Simulation summary

[r²SCAN] BiCuO2 (C2/c): enthalpy of formation = -0.90 eV per atom
[r²SCAN] MgRu4Ga11 (#10): enthalpy of formation = -0.36 eV per atom
[r2SCAN+rVV10] HfS3 (P21/m): enthalpy of formation = -1.39 eV per atom
[r2SCAN+rVV10] Ba3(O2)7 (C2/m): enthalpy of formation = -1.15 eV per atom
[r2SCAN+rVV10] Hg2CdTe2Se (#36): enthalpy of formation = -0.31 eV per atom
[r2SCAN+rVV10] Cs7Zn12InSe16 (P1): enthalpy of formation = -1.02 eV per atom
[r²SCAN] Au2In (#139): enthalpy of formation = -0.18 eV per atom
[r²SCAN] Si29S (#82): enthalpy of formation = 0.05 eV per atom
[r²SCAN] ZrNi4Zn (#216): enthalpy of formation = -0.40 eV per atom
[HSE06] MgAs2O6 (#162): enthalpy of formation = -1.66 eV per atom
[r2SCAN-L] PtTl (P6/mmm): enthalpy of formation = -0.13 eV per atom
[HSE06+D3] (NH4)8MnO4(IO4)7 (#81): enthalpy of formation = -0.42 eV per atom